Calculated properties

the gas-phase electron-impact dissociative ionization BiF + e⁻ → F⁺ + Bi + 2e⁻ was studied in r²SCAN-D4//ωB97X-D3(BJ) (remark: not checked against measurements), where its thermochemical threshold Eth(0 K) equals 21.50 eV.
the gas-phase ion-pair formation e⁻ + AlF(OH)2 → AlF(OH)⁺ + OH⁻ + e⁻ was studied in B2GP-PLYP-D3(BJ)//ωB97X-D3(BJ) (remark: not checked against measurements), where its thermochemical threshold Eth(0 K) equals 11.63 eV.